Computed values

| compound | symmetry | case | theory | calculated band gap [eV] |
|---|---|---|---|---|
| ZrIrP | Pnma | (100) surface, 6.5 Å film | GAM | 0.00 |
| WPd5Pt3 | Imm2, No. 44 | - | r2SCAN meta-GGA | 0.00 |
| MoAl4 | I4/m, No. 87 | (100) surface, t_film = 16.4 Å | r2SCAN meta-GGA | 0.00 |
| Sc3CuO | Cmcm, No. 63 | - | HISS | 0.00 |
| ordered ZrIn0.5Al0.5 | I-4m2, No. 119 | (100) surface, t_film = 4.1 Å | BLYP | 0.00 |
| SrCaNCl | R3m | (11-20) surface, 7.5 Å film | HSE06 hybrid DFT | 1.72 |
| WMo10 | C2/m, No. 12 | - | HSE06 hybrid DFT | 0.00 |
| IrRh4Al5 | P4/mmm, No. 123 | (101) surface, t_film = 11.7 Å | HSE03 | 0.00 |